r2SCAN meta-GGA gives an In atom (bonded to 5 O; 2.46 Å from the defect) at interstitial H (charge -1; as a hydroxyl; nearest metals Zn at 2.3 Å, In at 2.5 Å, In at 2.8 Å, Zn at 2.8 Å and Ga at 3.1 Å) in In-Ga-Zn oxide (amorphous, 1:1:2 metal atomic ratio) (remark: such values missed their lab check, which had only other elements; a learned potential made the glass; it may ionize in a larger cell; metals trap two of the electrons, and in HSE06 such forms are almost never as stable as charge +1; includes a lasting rearrangement of the glass) a ¹¹⁵In NQCC (C_Q) of 269 MHz and an electric field gradient asymmetry parameter of 0.46. r2SCAN meta-GGA predicts that an In atom (bonded to 5 O at 2.04 to 2.33 Å) in In-Ga-Zn oxide (amorphous, 4:1:1 metal atomic ratio) (sample 2, generated by quenching, no defect introduced) (remark: such values missed their lab check, which had only other elements; a learned potential made the glass) has a ¹¹⁵In NQCC (C_Q) of 109 MHz and an electric field gradient asymmetry parameter of 0.73.